Simulation summary

We ran HSE06 on r2SCAN geometries on an O atom (bonded to 1 In, 2 Ga and 1 Zn; 3.63 Å from the defect) at interstitial H (charge +1; as a hydroxyl; nearest metals Ga at 2.3 Å, Zn at 2.6 Å, Zn at 2.7 Å, Ga at 2.9 Å and In at 3.1 Å) in amorphous InGaZnO4 of low density (5.53 g/cm³) (remark: such values missed their lab check; a learned potential made the glass) and found that its ¹⁷O C_Q is -3.03 MHz.